Simulation summary

1. cubic BaNbO3, Sb-for-Nb substitution, 1/8 substitution: HSE12s (remark: doubtful: the k-mesh, or the interpolation on it, may be too coarse) density of states within about 0.4 eV of the Fermi level 0.243 states/eV per atom
2. Ti2PtPdGa2 [P-6m2, #187], Hg-for-Ga substitution (next to 3 Pd, 2 Pt and 6 Ti), doped with 25% mercury: HSE06 hybrid DFT density of states within about 0.4 eV of the Fermi level 0.451 states/eV per atom
3. CoPt3Ni2Si6 [P4mm, #99], Fe-for-Ni substitution (site 1 of 2), 1/8 substitution: SCAN+rVV10 density of states within about 0.4 eV of the Fermi level 0.267 states/eV per atom
4. Nb10Si7 [P-31m, #162], neutral missing Si atom (6-fold site), cell size N_atoms = 34: r2SCAN+SOC (remark: doubtful: the average over energy may be far from the value at the Fermi level itself, and can even change the other way) density of states within about 0.4 eV of the Fermi level 0.560 states/eV per atom